Simulation summary

Pb$_{2}$LaTaO$_{6}$ (P4/mmm, tetragonal) by DFT-r2SCAN (remark: doubtful) -> harmonic mean of the directional hole effective masses 0.632 m_0
SiO$_{2}$ (P6$_{3}$22, hexagonal), (11$\bar{2}$0) plane strained biaxially by +1.5%, remaining dimensions unchanged by PBE+D3 (remark: doubtful) -> harmonic mean of the directional hole effective masses 1.748 m_0
BeMg3Hg3Te7 (R3m) by PBEsol+D3(BJ) -> harmonic mean of the directional hole effective masses 0.190 m_0
HgSO$_{4}$ (Pmn2$_{1}$, orthorhombic) by DFT-PBEsol (remark: doubtful) -> harmonic mean of the directional hole effective masses 1.559 m_0